Task: estimate the r2SCAN+rVV10 result for AlCl3 adsorbed on chlorinated α-Al2O3(0001), with 5.1 terminal Cl and 5.1 bridging OH per nm² (coverage 0.73 per nm², intact) (remark: not checked against measurements; counts from the monomer, though the vapour can be largely dimers).
Answer: adsorption energy, negative when adsorption is favourable -0.74 eV

Q: What does RPA@PBEsol//r2SCAN+rVV10 give for adsorbed MoO<sub>2</sub>Cl<sub>2</sub> on Si(111):H with every surface Si site bearing one H (molecularly adsorbed at 0.87 per nm²) (remark: not checked against measurements; at best metastable, as a reacted form is lower in r2SCAN+rVV10)?
A: The adsorption energy, negative when adsorption is favourable is -0.26 eV.

Q: What does r2SCAN+rVV10 give for [AlMe2(OiPr)]2 adsorbed on α-cristobalite SiO2(101) with 4.9 single silanols per nm² (molecularly adsorbed at 0.61 per nm²) (remark: this method missed its lab check)?
A: The adsorption energy, negative when adsorption is favourable is -0.95 eV.

Task: estimate the rev-vdW-DF2//r2SCAN+rVV10 result for Zr(NMe2)4 adsorbed on bare monoclinic HfO2(-111) (molecularly adsorbed at 0.76 per nm²) (remark: not checked against measurements).
Answer: adsorption energy, negative when adsorption is favourable -3.16 eV